Simulation summary

DFT (LDA) run on MgAgCu2 [I4/mmm], (100) surface, 3.8 Å film finished: WF = 4.0 eV
GAM run on MnC6N6H8O2 [C2/m], neutral vacant hydrogen site (VH) (site 2 of 3), 46-atom cell, μ_i = μ_i(pure element) (remark: doubtful: it includes the strain energy of another functional's geometry) finished: defect formation energy = 1.9 eV
DFT-HSE06 run on In6Ga2Bi [C2/m], (110) surface, 8.5 Å film finished: theoretical energy band gap = 0.0 eV
DFT-r2SCAN run on ordered InP0.5As0.25Sb0.25 [I-42m], substitutional silicon on the arsenic site (SiAs), substituted fraction x = 1/4 finished: ΔE_sub = 1.6 eV
DFT-r2SCAN run on calcium cobalt manganese germanide CaCoMnGe2 [I-4m2], (100) surface plane, slab thickness = 5.9 Å finished: D(E) averaged from about 0.2 eV below to about 0.2 eV above E_F = 0.509 states/eV per atom, maximum local spin moment = 3.524 Bohr magnetons
AK13 run on Cd2BaRb2Se3S [Cm] (remark: doubtful) finished: orientationally averaged effective hole mass (harmonic average) = 1.613 m_e
DFT-PBEsol run on La-Y-In compound LaY3In2, (110)-oriented slab, ~9 Å thick ({10-10} of the parent hexagonal lattice) finished: lattice parameter a = 6.662 Å, cell parameter along the b axis = 10.85 Å, average nearest-neighbour interatomic distance = 3.080 Å, separation of the outermost nuclei along the surface normal = 7.664 Å
BEEF-vdW run on cobalt nickel platinum silicide Co2Ni3PtSi6 [Pm] finished: E_form = -0.4 eV/atom
DFT-HSE06 run on ordered In0.4Ga0.2Al0.4As [Imm2] finished: theoretical widest gap in the density of states around E_F = 1.349 eV, theoretical E_LUMO − E_HOMO = 1.349 eV
vdW-DF2 run on In6TeS3Se2 [P3m1], O substituting for S (site 2 of 3), 1 in 9 finished: theoretical E_LUMO − E_HOMO = 0.000 eV
mBEEF run on Pt, (10-10)-oriented slab, thickness t ≈ 10 Å finished: WF = 5.7 eV
rVV10 run on Ta3S2 [I4/mmm], neutral O interstitial, 25-atom cell, from the pure elements finished: defect formation energy = -1.7 eV